Calculated properties

Q: What does transition-state theory on HSE06-D3(BJ)//r2SCAN+rVV10 with a CCSD(T) cluster correction give for the etch step (*O)2(*SiH)SiF + HF(g) → (*O)(*SiH)SiF2 + *OH (HF breaking the Si-O back bond; O inserted in two of its back bonds) on (2×1) Si(100) with one hydrogen atom chemisorbed on each atom of the surface dimers (periodic slab with a lateral area of 1.18 nm²) (remark: r2SCAN+rVV10 missed its lab check on barriers)?
A: The log10(r/s⁻¹) for barrier crossing per vacant site from the gas at 1 Torr and 25 °C is -10.1, the log10(r/s⁻¹) for barrier crossing per vacant site from the gas at 1 Torr and 250 °C is -4.7, the log10(r/s⁻¹) for barrier crossing per vacant site from the gas at 1 Torr and 600 °C is -1.7, the log10 of the rate constant in s⁻¹ for reaction from the adsorbed state at 25 °C is -5.3, the log10 of the rate constant in s⁻¹ for reaction from the adsorbed state at 250 °C is 2.0 and the log10 of the rate constant in s⁻¹ for reaction from the adsorbed state at 600 °C is 5.9.

Q: What does transition-state theory on HSE06-D3(BJ)//r2SCAN+rVV10 give for the reaction O-Hf(OiPr)3* + H2O → O-Hf(OH)(OiPr)2* + iPrOH (co-reactant's ligand exchange; following O-H* + Hf(OiPr)4 → O-Hf(OiPr)3* + iPrOH; the grafted Hf is bonded to one O and one OH of the surface) on hydroxylated (101) surface of α-cristobalite SiO₂, 4.9 OH nm⁻², all single silanols (1.63 nm² slab cell) (remark: r2SCAN+rVV10 missed its lab check on barriers; the products lie above the transition state; the reference surface relaxed to a lower form)?
A: The log10(rate/s⁻¹) per free site from the gas at 1 Torr, 300 °C is 4.8, the log10(rate/s⁻¹) per free site from the gas at 1 Torr, 400 °C is 4.4, the log10 of the rate constant in s⁻¹ from the adsorbed state at 100 °C is 7.8, the log10 of the rate constant in s⁻¹ from the adsorbed state at 200 °C is 8.8, the log10 of the rate constant in s⁻¹ from the adsorbed state at 300 °C is 9.4 and the log10 of the rate constant in s⁻¹ from the adsorbed state at 400 °C is 9.9.

Task: estimate the transition-state theory on HSE06-D3(BJ)//r2SCAN+rVV10 with a ωB97M-V cluster correction result for the etch step (*N)2(*NH)Si(SH) + HF(g) → (*N)2(*NH)SiF + H2S(g) (HF replacing SH) on (0001)-oriented β-Si₃N₄ covered by NH₂ and NH species at respective areal densities of 6.0 and 6.0 per nm² (periodic slab with a lateral area of 1.50 nm²) (remark: r2SCAN+rVV10 missed its lab check on barriers).
Answer: log10(r/s⁻¹) for barrier crossing per vacant site from the gas at 1 Torr and 25 °C -22.6, log10(r/s⁻¹) for barrier crossing per vacant site from the gas at 1 Torr and 250 °C -11.9, log10(r/s⁻¹) for barrier crossing per vacant site from the gas at 1 Torr and 600 °C -6.0, log10 of the rate constant in s⁻¹ for reaction from the adsorbed state at 25 °C -19.2, log10 of the rate constant in s⁻¹ for reaction from the adsorbed state at 250 °C -5.8 and log10 of the rate constant in s⁻¹ for reaction from the adsorbed state at 600 °C 1.3

Task: estimate the transition-state theory on rev-vdW-DF2//r2SCAN+rVV10 result for the reaction SiH3Cl(g) → SiH2Cl* + H* (dissociative adsorption) at the two atoms of one dimer (bare Ge and bare Ge) on clean silicon (001) surface with a 2×1 reconstruction (2.36 nm² slab cell) (remark: r2SCAN+rVV10 missed its lab check on barriers).
Answer: log10(rate/s⁻¹) per free site from the gas at 1 Torr, 400 °C 0.0, log10(rate/s⁻¹) per free site from the gas at 1 Torr, 600 °C 0.5, log10(rate/s⁻¹) per free site from the gas at 1 Torr, 800 °C 0.8, log10(rate/s⁻¹) per free site from the gas at 1 Torr, 1000 °C 1.1, log10 of the rate constant in s⁻¹ from the adsorbed state at 400 °C 7.3 and log10 of the rate constant in s⁻¹ from the adsorbed state at 600 °C 8.3

Task: estimate the transition-state theory on RPBE//r2SCAN+rVV10 result for the etch step (*Ge)2(*GeH)GeH + HF(g) → (*Ge)2GeHF + *GeH2 (HF breaking the Ge-Ge dimer bond) on Ge(100)-(2×1), with one H on each dimer atom (1.28 nm² cell) (remark: r2SCAN+rVV10 missed its lab check on barriers).
Answer: log10(r/s⁻¹) for barrier crossing per vacant site from the gas at 1 Torr and 25 °C -18.7, log10(r/s⁻¹) for barrier crossing per vacant site from the gas at 1 Torr and 250 °C -9.2 and log10(r/s⁻¹) for barrier crossing per vacant site from the gas at 1 Torr and 600 °C -4.0